First-principles data

Q: What does r2SCAN give for wurtzite AlN with Ti on 2.08% of the cation sites and C on 2.08% of the anion sites (stress-free, one quasi-random Al47TiCN47 cell)?
A: The basal-plane static dielectric constant at fixed strain is 7.94 and the clamped static relative permittivity along the c axis is 9.61.

Task: estimate the r2SCAN result for wurtzite AlN with Y on 33.3% of the cation sites ((0001) film at 0% biaxial strain, one quasi-random Al32Y16N48 cell) (remark: not checked against measurements).
Answer: basal-plane static dielectric constant at fixed strain 10.40 and clamped static relative permittivity along the c axis 13.89

Task: estimate the HSE06 result for wurtzite-type AlN with boron substituted on 4.17% and yttrium on 4.17% of the cation sites (fully relaxed, single Al44B2Y2N48 SQS).
Answer: basal-plane static dielectric constant at fixed strain 8.38 and clamped static relative permittivity along the c axis 9.70

Q: What does LDA give for wurtzite-type GaN with lithium substituted on 8.33% and silicon on 16.7% of the cation sites (fully relaxed, single Ga36Si8Li4N48 SQS) (remark: not checked against measurements)?
A: The basal-plane static dielectric constant at fixed strain is 9.87 and the clamped static relative permittivity along the c axis is 10.54.

Q: What does PBEsol give for Hf-doped wurtzite Al0.75Sc0.25N with Hf on 6.25% of cation sites and charge-compensating vacancies on 2.08% of cation sites ((0001) film, +2% epitaxial strain, one Al32Sc12Hf3N48 SQS supercell) (remark: not checked against measurements)?
A: The basal-plane static dielectric constant at fixed strain is 10.31 and the clamped static relative permittivity along the c axis is 19.53.

Q: What does PBEsol give for wurtzite ZnO with Mg on 50% of the cation sites, with the dopants confined to every second basal plane (stress-free, Zn24Mg24O48 cell) (remark: not checked against measurements)?
A: The basal-plane static dielectric constant at fixed strain is 7.59 and the clamped static relative permittivity along the c axis is 8.17.

Q: What does PBEsol give for wurtzite-type GaN with zinc substituted on 12.5% and zirconium on 12.5% of the cation sites (fully relaxed, single Ga36Zn6Zr6N48 SQS) (remark: not checked against measurements)?
A: The basal-plane static dielectric constant at fixed strain is 11.53 and the clamped static relative permittivity along the c axis is 15.54.

Q: What does LDA give for wurtzite-type AlN with magnesium substituted on 4.17% and zirconium on 4.17% of the cation sites (fully relaxed, single Al44Mg2Zr2N48 SQS)?
A: The basal-plane static dielectric constant at fixed strain is 8.45 and the clamped static relative permittivity along the c axis is 10.41.

Q: What does r²SCAN+rVV10 give for wurtzite AlN alloyed with Sc at 27.1% of the cation sites ((0001) film, 0% epitaxial strain, one Al35Sc13N48 SQS supercell) (remark: not checked against measurements)?
A: The basal-plane static dielectric constant at fixed strain is 9.13 and the clamped static relative permittivity along the c axis is 12.06.

Task: estimate the LDA result for wurtzite GaN with Sc on 41.7% of the cation sites ((0001) film at -1% biaxial strain, one quasi-random Ga28Sc20N48 cell) (remark: not checked against measurements).
Answer: basal-plane static dielectric constant at fixed strain 11.04 and clamped static relative permittivity along the c axis 13.46

Q: What does r2SCAN give for wurtzite ZnO with Na on 4.17% of the cation sites and Y on 4.17% of the cation sites (stress-free, one quasi-random Zn44Na2Y2O48 cell) (remark: not checked against measurements)?
A: The basal-plane static dielectric constant at fixed strain is 8.75 and the clamped static relative permittivity along the c axis is 10.25.

Task: estimate the r2SCAN result for wurtzite-type AlN with calcium substituted on 8.33% and zirconium on 8.33% of the cation sites ((0001) film, -1% epitaxial strain, one Al40Ca4Zr4N48 SQS supercell) (remark: not checked against measurements).
Answer: basal-plane static dielectric constant at fixed strain 8.90 and clamped static relative permittivity along the c axis 11.05

Task: estimate the PBEsol result for wurtzite-type AlN with calcium substituted on 8.33% and vanadium on 4.17% of the cation sites (fully relaxed, single Al42Ca4V2N48 SQS).
Answer: basal-plane static dielectric constant at fixed strain 9.42 and clamped static relative permittivity along the c axis 11.40

Task: estimate the LDA result for GaN in the wurtzite structure (-3% biaxial strain in the (0001) plane of the film) (remark: not checked against measurements).
Answer: basal-plane static dielectric constant at fixed strain 9.02 and clamped static relative permittivity along the c axis 10.33

Q: What does LDA give for wurtzite AlN alloyed with Sc at 16.7% of the cation sites ((0001) film, -1% epitaxial strain, one Al40Sc8N48 SQS supercell) (remark: not checked against measurements)?
A: The basal-plane static dielectric constant at fixed strain is 8.83 and the clamped static relative permittivity along the c axis is 10.95.

Task: estimate the LDA result for wurtzite AlN with Li on 4.17% of the cation sites and Ta on 4.17% of the cation sites (stress-free, one quasi-random Al44Li2Ta2N48 cell).
Answer: basal-plane static dielectric constant at fixed strain 8.55 and clamped static relative permittivity along the c axis 10.81